DFT results

Q: What does BEEF-vdW give for Ga₂Ir₃Ni (space group No. 164)?
A: The atomic volume is 13.9 Å³ per atom.

Q: What does r2SCAN meta-GGA give for Cr₃Se₂Te₂ (space group No. 12) (spins alternating (010) planes)?
A: The atomic volume is 22.4 Å³ per atom.